DFT results

- CsFeScS3 (Cmcm, #63): r2SCAN EFG tensor eigenvalue V_zz for Sc 1.39 ×10²¹ V/m², EFG asymmetry parameter η at the Sc site 0.64, Sc quadrupolar coupling magnitude 7.38 MHz, highest NQR transition frequency for Sc 1.51 MHz
- BaSrBi2O6 (P2_1, #4): r2SCAN EFG tensor eigenvalue V_zz for Ba -8.42 ×10²¹ V/m², EFG asymmetry parameter η at the Ba site 0.57, Ba quadrupolar coupling magnitude 48.1 MHz, highest NQR transition frequency for Ba 25.3 MHz, EFG tensor eigenvalue V_zz for Sr -4.83 ×10²¹ V/m², EFG asymmetry parameter η at the Sr site 0.09
- Cu(OH)F (copper hydroxyfluoride) (P2_1/c, #14): r²SCAN+U+rVV10 EFG tensor eigenvalue V_zz for F 5.83 ×10²¹ V/m², EFG asymmetry parameter η at the F site 0.51
- Pt6Al2B (Fm-3m, #225): r2SCAN EFG tensor eigenvalue V_zz for Al 0.00 ×10²¹ V/m², EFG tensor eigenvalue V_zz for B 0.00 ×10²¹ V/m²
- Nd3CoGaS7 (P6_3, #173): r2SCAN EFG tensor eigenvalue V_zz for Co -9.70 ×10²¹ V/m², EFG asymmetry parameter η at the Co site 0.36, Co quadrupolar coupling magnitude 98.5 MHz, highest NQR transition frequency for Co 20.8 MHz, EFG tensor eigenvalue V_zz for Ga -0.32 ×10²¹ V/m², EFG asymmetry parameter η at the Ga site 0.21
- Pd2Pt5Cu2 (C2/m, #12): r2SCAN EFG tensor eigenvalue V_zz for Pd -0.80 ×10²¹ V/m², EFG asymmetry parameter η at the Pd site 0.85, Pd quadrupolar coupling magnitude 12.7 MHz, highest NQR transition frequency for Pd 3.45 MHz, EFG tensor eigenvalue V_zz for Cu 0.87 ×10²¹ V/m², EFG asymmetry parameter η at the Cu site 0.10
- U3Pd20Si6 (Fm-3m): r2SCAN EFG tensor eigenvalue V_zz for Si 1.34 ×10²¹ V/m², EFG asymmetry parameter η at the Si site 0.07
- HgGeSe (P2_1/m, #11): r²SCAN+rVV10 EFG tensor eigenvalue V_zz for Ge -4.20 ×10²¹ V/m², EFG asymmetry parameter η at the Ge site 0.16, Ge quadrupolar coupling magnitude 19.9 MHz, highest NQR transition frequency for Ge 3.31 MHz, EFG tensor eigenvalue V_zz for Se -4.47 ×10²¹ V/m², EFG asymmetry parameter η at the Se site 0.69